Computed values

crystal  symmetry  case  theory  remark  result
PtTe2  P-3m1  neutral Pt interstitial, 27-atom cell  rev-vdW-DF2  -  mean density of states in a window of roughly ±0.4 eV centred on E_F 0.427 states/eV per atom
theta-TaN  P-6m2  C substituting for N, 1 in 18  DFT (r2SCAN)  doubtful  mean density of states in a window of roughly ±0.4 eV centred on E_F 0.128 states/eV per atom
MoWNb₂S₈  Pmm2  -  r2SCAN+D3(BJ)  -  mean density of states in a window of roughly ±0.4 eV centred on E_F 0.460 states/eV per atom
PtBaP  P2₁3  -  DFT (LDA)  -  mean density of states in a window of roughly ±0.4 eV centred on E_F 0.395 states/eV per atom
Bi₂Se  P3̄m1  neutral v(Bi) (site 2 of 4), 36-atom cell  AM05  doubtful  mean density of states in a window of roughly ±0.4 eV centred on E_F 0.389 states/eV per atom
Ni₂FeMn  I4̄m2  -  DFT (LDA)  -  mean density of states in a window of roughly ±0.4 eV centred on E_F 1.591 states/eV per atom; near-E_F spin polarization 0.92 %; largest local magnetic moment (spin contribution) 0.446 μB
VN  P6₃/mmc  S(N), 25% S  DFT (LDA)  -  mean density of states in a window of roughly ±0.4 eV centred on E_F 0.643 states/eV per atom
CoMnLa₂Si₂  P4̄m2  -  DFT (r2SCAN)  doubtful  mean density of states in a window of roughly ±0.4 eV centred on E_F 0.785 states/eV per atom
Ta5NbN6  Pmm2  O substituting for N (site 3 of 4), 1 in 12  DFT (r2SCAN)  -  mean density of states in a window of roughly ±0.4 eV centred on E_F 0.128 states/eV per atom
TaGe₂  P3₂12  neutral Hᵢ, 27-atom cell  DFT-PBE  -  mean density of states in a window of roughly ±0.4 eV centred on E_F 0.309 states/eV per atom
AlZrHf  Ima2  -  DFT (r2SCAN)  -  mean density of states in a window of roughly ±0.4 eV centred on E_F 0.902 states/eV per atom
Ti₂ZrHfSi₃Ge  Pm  -  DFT (LDA)  -  mean density of states in a window of roughly ±0.4 eV centred on E_F 0.386 states/eV per atom